Ag4NaBr5 (space group I4/mmm), +1.6% biaxial strain in the (001) plane | HSE06 | calculated direct band gap 3.475 eV | energy difference ΔE with respect to the unstrained lattice 1.721 meV/atom | mean biaxial stress (tension positive) 0.653 GPa
ZrOSe (space group P4/nmm), on the lattice of ZrOS | HSE06 | calculated direct band gap 1.012 eV